Calculated properties

Q: What does r²SCAN give for W$_3$Co$_2$Al$_3$ (P-62m, hexagonal) (in the Ti$_3$Co$_2$Al$_3$ lattice)?
A: The mean nearest-neighbour (NN) spacing is 2.560 Å and the mean distance between the tungsten site and the 12 closest atoms is 2.729 Å.

Q: What does PBEsol give for Fe$_3$Co$_4$Pd (Pm, monoclinic) ((001) plane strained biaxially by +1.5%, remaining dimensions unchanged)?
A: The mean nearest-neighbour (NN) spacing is 2.427 Å, the min. Pd–1NN distance is 2.558 Å and the distance from palladium to the furthest atom in its first coordination sphere is 3.032 Å.

Task: estimate the r²SCAN result for In$_6$PBi$_2$Sb$_3$ (Cm, monoclinic) (ε = +3% along [001], all other strain components zero).
Answer: mean nearest-neighbour (NN) spacing 2.786 Å, min. Sb–1NN distance 2.823 Å and distance from antimony to the furthest atom in its first coordination sphere 2.978 Å

Q: What does r²SCAN give for SrBi$_2$PbO$_6$ (R3, rhombohedral) (in the SrBi$_2$TiO$_6$ lattice)?
A: The mean nearest-neighbour (NN) spacing is 2.211 Å and the mean distance between the lead site and the 6 closest atoms is 2.175 Å.

Q: What does r²SCAN give for CsKRhF$_6$ (P3m1, trigonal) (shear strain of +3% between the [0001] and [1-100] directions)?
A: The mean nearest-neighbour (NN) spacing is 2.149 Å, the min. Rh–1NN distance is 1.921 Å and the distance from rhodium to the furthest atom in its first coordination sphere is 1.933 Å.

Task: estimate the PBEsol result for LiAu$_5$ (P2/m, monoclinic) (in the CuAu$_5$ lattice).
Answer: mean nearest-neighbour (NN) spacing 2.809 Å and mean distance between the lithium site and the 12 closest atoms 2.829 Å

Q: What does HSE06 give for Pb$_4$Mg$_2$Se$_5$Te (P-3m1, trigonal) ((11-20) plane strained biaxially by +2.4%, remaining dimensions unchanged)?
A: The mean nearest-neighbour (NN) spacing is 3.000 Å, the min. Se–1NN distance is 2.838 Å and the distance from selenium to the furthest atom in its first coordination sphere is 3.153 Å.

Task: estimate the r²SCAN result for Li$_3$In (I4/mmm, tetragonal) (in the Pd$_3$In lattice).
Answer: mean nearest-neighbour (NN) spacing 2.791 Å and mean distance between the lithium site and the 12 closest atoms 2.832 Å

Task: estimate the r²SCAN result for Ti$_2$ScN (R-3m, rhombohedral) (in the Ti$_2$GaN lattice).
Answer: mean nearest-neighbour (NN) spacing 2.241 Å and mean distance between the scandium site and the 12 closest atoms 2.911 Å

Task: estimate the r²SCAN result for NbMoAl$_6$ (P4/mmm, tetragonal) (ε = -4.5% along [001], all other strain components zero).
Answer: mean nearest-neighbour (NN) spacing 2.694 Å, min. Mo–1NN distance 2.694 Å and distance from molybdenum to the furthest atom in its first coordination sphere 2.749 Å

Q: What does r²SCAN give for Cs$_2$Hg$_2$Br$_2$I$_3$Cl (Pm, monoclinic) (ε = +1.6% along [001], all other strain components zero)?
A: The mean nearest-neighbour (NN) spacing is 2.826 Å and the min. I–1NN distance is 2.745 Å.

Q: What does r²SCAN+D3(BJ) give for WMo2TiSe8 (P3m1) (+3.6% uniaxial strain along [11-20], other dimensions held)?
A: The mean nearest-neighbour (NN) spacing is 2.533 Å, the min. Mo–1NN distance is 2.530 Å and the distance from molybdenum to the furthest atom in its first coordination sphere is 2.557 Å.

Q: What does PBEsol give for Ba$_4$AlInSn$_2$Sb$_2$ (Pm, monoclinic) (in the Ba$_4$AlInSn$_2$As$_2$ lattice)?
A: The mean nearest-neighbour (NN) spacing is 3.056 Å and the mean distance between the Sb site and its first-shell neighbors is 2.822 Å.

Task: estimate the PBEsol result for LuSbO$_4$ (P2/c, monoclinic) (in the LuBiO$_4$ lattice).
Answer: mean nearest-neighbour (NN) spacing 2.013 Å and mean distance between the antimony site and the 4 closest atoms 1.960 Å

Task: estimate the PBEsol result for CsPbInBr$_5$Cl (P1, triclinic) (pressure: 1.5 GPa).
Answer: mean nearest-neighbour (NN) spacing 2.729 Å

Q: What does PBEsol give for CrAuSe4 (P2/m) (spins 120° spiral)?
A: The mean nearest-neighbour (NN) spacing is 2.479 Å.